rev-vdW-DF2 gives a neutral missing selenium atom (site 1 of 6) in trigonal ordered In0.5Ga0.5Se (No. 156) (36 atoms/cell) a theoretical max. energy gap near EF of 0.226 eV and a theoretical ε(lowest unoccupied) − ε(highest occupied) of 0.226 eV.
revPBE gives trigonal ordered Al0.5Ga0.5N (No. 156) a theoretical max. energy gap near EF of 2.906 eV and a theoretical ε(lowest unoccupied) − ε(highest occupied) of 2.906 eV.